Computed values

Calculations on 180° domain wall on (100) in ferroelectric orthorhombic Pca2_1 Hf0.5Zr0.5O2 with Al substituted for Hf at the wall (same tetragonal pattern in both domains, no polar-layer offset, cation species alternating by plane along [001], defect charge -1, site (0, 0, 0) of the nonpolar parent cell, wall area per defect 51 Å²) with PBEsol on r2SCAN+rVV10 geometries (remark: not checked against measurements; the two domains differ here, though by symmetry they shouldn't; uncorrected for its images' field, which can attract the wall) yield an abs(E_domain 1 − E_domain 2) of the defect of 0.030 eV.
Calculations on a free-standing 0.64 nm thick (100) film of TiN in Fm-3m (3 atomic layers, with 5.6 H atoms/nm² adsorbed in an ordered layer on the top face) with r²SCAN (remark: the adsorbed layer is unstable against desorbing as molecules) yield a relaxed d_1,2 (top layer = 1) of 2.125 angstrom and a relaxed d_2,3 (top layer = 1) of 2.096 angstrom.